Sc2Rh4ZnGa intermetallic (P4/mmm) was studied in PBEsol+DMFT, where its largest long-lived d-shell local moment in the paramagnetic state equals 0.009 μ_B, its instantaneous d-shell moment (maximum over sites) equals 1.142 μ_B and its effective mass enhancement equals 1.061. The (010) facet of cation-ordered orthorhombic ZnTiN2 (9.7 Å film) was studied in PBEsol+DMFT, where its largest long-lived d-shell local moment in the paramagnetic state equals 0.036 μ_B and its instantaneous d-shell moment (maximum over sites) equals 1.357 μ_B. Within PBEsol+DMFT, Sn substituting for Fe in cubic perovskite SrFeO3 (Pm-3m) (1 in 7) is found to have a largest long-lived d-shell local moment in the paramagnetic state of 3.733 μ_B and an instantaneous d-shell moment (maximum over sites) of 3.892 μ_B. Within PBEsol+DMFT, Sc substituting for Co in TlCoF6 (R-3) (1 in 4) is found to have a largest long-lived d-shell local moment in the paramagnetic state of 3.808 μ_B and an instantaneous d-shell moment (maximum over sites) of 3.831 μ_B. thallium copper titanium telluride (TlCuTiTe3) (P2_1/m) was studied in PBEsol+DMFT, where its largest long-lived d-shell local moment in the paramagnetic state equals 0.106 μ_B and its instantaneous d-shell moment (maximum over sites) equals 1.563 μ_B. Within PBEsol+DMFT, Y3Rh4In7 (P-1) is found to have a largest long-lived d-shell local moment in the paramagnetic state of 0.035 μ_B and an instantaneous d-shell moment (maximum over sites) of 1.146 μ_B. Within PBEsol+DMFT, calcium ruthenium hydride (Ca2RuH6) (Fm-3m) is found to have a largest long-lived d-shell local moment in the paramagnetic state of 0.014 μ_B and an instantaneous d-shell moment (maximum over sites) of 1.193 μ_B. Within PBEsol+DMFT, the (110) facet of Ru2Co2CuAl5 intermetallic (P4/mmm) (4.2 Å film) is found to have a largest long-lived d-shell local moment in the paramagnetic state of 0.608 μ_B, an instantaneous d-shell moment (maximum over sites) of 1.458 μ_B and an effective mass enhancement of 1.714. Within PBEsol+DMFT, Pt-site Fe (Fe_Pt) (site 1 of 2) in vanadium platinum sulfide (VPt3S8) (P-3m1) (1 in 9) is found to have a largest long-lived d-shell local moment in the paramagnetic state of 1.569 μ_B and an instantaneous d-shell moment (maximum over sites) of 2.109 μ_B. Ni substituting for Pd in Ti6PdSb (Pm-3) (1 in 4) was studied in PBEsol+DMFT, where its largest long-lived d-shell local moment in the paramagnetic state equals 0.181 μ_B and its instantaneous d-shell moment (maximum over sites) equals 1.679 μ_B. Within PBEsol+DMFT, a film, in (110) orientation, of Ti2WRh intermetallic (about 9 Å thick, with Zr for the outermost Ti) is found to have a largest long-lived d-shell local moment in the paramagnetic state of 0.062 μ_B, an instantaneous d-shell moment (maximum over sites) of 1.569 μ_B and an effective mass enhancement of 1.040. Ba2RhAuN (P4/mmm) was studied in PBEsol+DMFT, where its largest long-lived d-shell local moment in the paramagnetic state equals 0.050 μ_B, its instantaneous d-shell moment (maximum over sites) equals 1.127 μ_B and its effective mass enhancement equals 1.040. Within PBEsol+DMFT, Ge-site Pb (Pb_Ge) (site 2 of 2) in strontium calcium rhodium germanide (SrCaRh2Ge2) (P4mm) (25% Pb) is found to have a largest long-lived d-shell local moment in the paramagnetic state of 0.052 μ_B and an instantaneous d-shell moment (maximum over sites) of 1.147 μ_B. Within PBEsol+DMFT, neutral antisite As on the Mn sublattice (As_Mn) in As1 H2 Mn1 O5 (C2/c) (36-atom cell) (remark: not the ground state) is found to have a largest long-lived d-shell local moment in the paramagnetic state of 3.922 μ_B and an instantaneous d-shell moment (maximum over sites) of 3.997 μ_B. MgSc2Co intermetallic (P4/mmm) was studied in PBEsol+DMFT, where its largest long-lived d-shell local moment in the paramagnetic state equals 0.459 μ_B and its instantaneous d-shell moment (maximum over sites) equals 1.474 μ_B. Within PBEsol+DMFT, a neutral Rh-site vacancy (V_Rh) (site 2 of 2) in Rh3Pt intermetallic (I4/mmm) (32-atom cell) is found to have a largest long-lived d-shell local moment in the paramagnetic state of 0.259 μ_B and an instantaneous d-shell moment (maximum over sites) of 1.327 μ_B. Within PBEsol+DMFT, lithium manganese oxide (LiMnO2) (Fddd) is found to have a largest long-lived d-shell local moment in the paramagnetic state of 3.873 μ_B and an instantaneous d-shell moment (maximum over sites) of 3.952 μ_B. Within PBEsol+DMFT, Hf3Rh2Co intermetallic (P4/mmm) is found to have a largest long-lived d-shell local moment in the paramagnetic state of 0.358 μ_B and an instantaneous d-shell moment (maximum over sites) of 1.448 μ_B. Fe-site Mn (Mn_Fe) in BaFe2Al9 intermetallic (P6/mmm) (25% Mn) was studied in PBEsol+DMFT, where its largest long-lived d-shell local moment in the paramagnetic state equals 0.981 μ_B and its instantaneous d-shell moment (maximum over sites) equals 2.050 μ_B. Within PBEsol+DMFT, a two-dimensional crystal of monoclinic VTe2 (C2/m) (1 layer) is found to have a largest long-lived d-shell local moment in the paramagnetic state of 1.121 μ_B, an instantaneous d-shell moment (maximum over sites) of 2.168 μ_B and an effective mass enhancement of 2.154. lithium strontium copper fluoride (LiSrCuF6) (P312) was studied in PBEsol+DMFT, where its largest long-lived d-shell local moment in the paramagnetic state equals 1.790 μ_B and its instantaneous d-shell moment (maximum over sites) equals 1.839 μ_B. Within PBEsol+DMFT, Cu-site Mn (Mn_Cu) in delafossite CuGaO2 (R-3m) (7.69% Mn) is found to have a largest long-lived d-shell local moment in the paramagnetic state of 4.422 μ_B and an instantaneous d-shell moment (maximum over sites) of 4.487 μ_B. Within PBEsol+DMFT, a neutral Ni-site vacancy (V_Ni) in nickel thallium osmium oxide (NiTl2OsO6) (Fm-3m) (40-atom cell) (remark: not the ground state) is found to have a largest long-lived d-shell local moment in the paramagnetic state of 1.881 μ_B and an instantaneous d-shell moment (maximum over sites) of 1.920 μ_B. Within PBEsol+DMFT, the (0001) surface of rhombohedral Ni3Se2 (R32) (9.5 Å film) is found to have a largest long-lived d-shell local moment in the paramagnetic state of 0.252 μ_B, an instantaneous d-shell moment (maximum over sites) of 1.051 μ_B and an effective mass enhancement of 1.800.